{"compound": "triclinic Ba4Si2SeS7", "space_group": "P1", "method": "rev-vdW-DF2", "remark": "doubtful: it includes the strain energy of another functional's geometry", "mixing energy relative to Ba2SiSe4 and Ba2SiS4 in the P21/m structure [meV atom⁻¹]": 7.321}